Computed values

compound	space group	system	method	remark	result
InLaMgSr	F-43m	La_Mg[0] defect, relative to the pure elements, supercell of 32 atoms	DFT (PBEsol)	-	defect formation enthalpy ΔHf 0.8 eV
GdNaSe2	R-3m	-	TASK	-	largest single-site spin moment (m_max) 6.768 μB
GeSbTe	Pnna	ultrathin sheet, 1L	HISS	-	theoretical smallest direct gap 2.194 eV; hole eff. mass (directional harmonic avg.) 0.653 m_0
BiPd14Pt	Amm2	V_Pd[0] defect (site 5 of 7), relative to the pure elements, supercell of 32 atoms	hybrid DFT (HSE06)	doubtful: it includes the strain energy of another functional's geometry	defect formation enthalpy ΔHf 1.3 eV
Pb3S2Se	C2/c	-	GAM	doubtful: it includes the strain energy of another functional's geometry	formation energy from the elements -0.4 eV atom⁻¹
barium fluorosilicate (BaSiF6)	Fm-3m	V_F[0] defect, 32 atoms/cell	DFT (r2SCAN)	-	total spin magnetic moment of the cell 1 μB; largest single-site spin moment (m_max) 0.115 μB
Pt5Zn3	Cmmm	-	optB86b-vdW	doubtful: it includes the strain energy of another functional's geometry	formation energy from the elements -0.4 eV atom⁻¹
Al3NiTi2	-	thin film exposing the (10-10) face, thickness: approx. 9 Å, indexing: ordered cell	HSE12	-	net magnetization 0.5 μB/atom